Simulation summary

Formula  Space group  Case  Functional  Remark  Result
hafnium  P63/mmc, #194  Cr hopping between interstitial positions  RPBE on r2SCAN geometries  -  μ(Cr) in the lowest-energy state 0 μB
W(NtBu)2(NMe2)2 adsorbed on bare rutile TiO2(110)  -  undissociated, 0.65 molecules/nm²  HSE06-D3//r2SCAN+rVV10  not checked against measurements; partly dissociated, with a bond stretched by over 18%; depends on the slab's thickness; at best metastable, as a reacted form is lower in r2SCAN+rVV10  adsorption energy (negative if bound) -2.22 eV